When a (11-20) slab of InGa2As3 (indium gallium arsenide) (P3m1) (thickness t = 4.2 Å) is calculated with vdW-DF-cx, the calculated smallest direct gap is 1.853 eV.

When CaBeZnGe2 (calcium beryllium zinc germanide) (P4/nmm) is calculated with DFT (LDA), the cell length a is 4.041 angstrom, the unit-cell parameter c is 9.937 angstrom, the density ρ is 5.315 g/cm3, the avg. NN distance r_NN is 2.476 angstrom and the shortest interatomic distance d_min is 2.219 angstrom.

When a (110) slab of NaCr2S4 (sodium chromium sulfide) (P2/m) (thickness t = 6.0 Å) is calculated with DFT (PBE), the work function Φ is 4.82 eV.

We ran vdW-DF-cx on a (100) slab of YFe2B2 (yttrium iron boride) (I4/mmm) (thickness t = 3.6 Å) (remark: doubtful: it includes the strain energy of another functional's geometry) and found that its surface energy is 2.77 J m⁻².